{"formula": "uranium iron phosphide (UFe₂P₂)", "sg": "P4/nmm", "xc": "DFT-PBEsol", "remark": "doubtful", "density of states within about 0.2 eV of the Fermi level [states/eV per atom]": 0.980, "spin polarisation near the Fermi level [%]": 39.73}
{"formula": "MnMo7", "sg": "P4/mmm", "case": "+1.6% biaxial strain in the (100) plane", "xc": "v2-sregTM", "remark": "doubtful: the run may have ended in a false, metastable or unconverged electronic or spin state", "net magnetic moment [μB per atom]": 0.23}
{"formula": "TiSiP", "sg": "P4/nmm", "case": "+1% uniaxial strain along [110]", "xc": "OFR2", "computed band gap [eV]": 0.00}
{"formula": "intermetallic CoAu₂Pd", "sg": "P4/mmm", "xc": "MACE-MPA-0 (machine-learned potential)", "volume [Å³ per atom]": 15.7}
{"formula": "copper tin telluride (Cu₂SnTe₃)", "sg": "Cm", "case": "Cm order", "xc": "WC", "remark": "doubtful: it includes the strain energy of another functional's geometry", "energy relative to the Imm2 order [meV/atom]": 33.58}
{"formula": "LaSb₂O₄Cl", "sg": "P4/mmm", "xc": "DFT-r2SCAN", "density [g/cm³]": 6.009, "mean distance to the nearest neighbour [Å]": 2.356, "lattice constant a [Å]": 3.850, "lattice constant c [Å]": 8.985, "mean distance from the La site to its 8 nearest neighbours [Å]": 2.474}
{"formula": "Ti3CrB4", "sg": "R-3m", "xc": "DFT-r2SCAN", "computed band gap [eV]": 0.00}
{"formula": "Hg₂Pb₃S₃Te₂", "sg": "I4̄m2", "xc": "DFT-HSE06", "computed band gap [eV]": 1.37}
{"formula": "intermetallic Ti₅Mg₃", "sg": "Cmmm", "xc": "HISS+SOC", "density of states within about 0.2 eV of the Fermi level [states/eV per atom]": 0.835}
{"formula": "Gd2Cu2In", "sg": "P4/mbm", "xc": "DFT-r2SCAN", "density of states within about 0.2 eV of the Fermi level [states/eV per atom]": 0.522, "shear modulus (Hill average) [GPa]": 36.31, "Young's modulus (Hill average) [GPa]": 93.73, "elastic constant C11 [GPa]": 113.3, "elastic constant C12 [GPa]": 52.07, "elastic constant C13 [GPa]": 61.01}
{"formula": "Ag₄HF₃", "sg": "Pm3̄m", "xc": "DFT-PBEsol", "mean electron effective mass [electron masses]": 0.39}
{"formula": "K2Li2HfS4", "sg": "C2/m", "case": "+3.38% shear strain between [010] and [001]", "xc": "DFT-HSE06", "remark": "doubtful", "mean electron effective mass [electron masses]": 0.54}